Calculated properties

r2SCAN+rVV10 gives body-centered tetragonal In(101) on top of hexagonal WSe₂(0001) (remark: this method failed a lab check: work of separation) a work of separation of 0.390 J/m^2. r2SCAN+rVV10 with HSE06 band edges predicts that orthorhombic SrZrO₃(001)/cubic CdTe(110) has a band offset VBM(SrZrO₃) − VBM(CdTe) of -2.44 eV and a band offset CBM(SrZrO₃) − CBM(CdTe) of 1.57 eV. r2SCAN+rVV10 with HSE06 band edges predicts that Fm-3m LiCl(100) on I4/mmm SrO2(001) has a band offset VBM(LiCl) − VBM(SrO₂) of -1.14 eV and a band offset CBM(LiCl) − CBM(SrO₂) of 2.05 eV. r2SCAN+rVV10 predicts that Os₃VZrSc (P4mm, tetragonal) (partner: MgO(001)) has a work of adhesion W_ad on MgO(001) (r2SCAN+rVV10) of 2.78 J/m^2.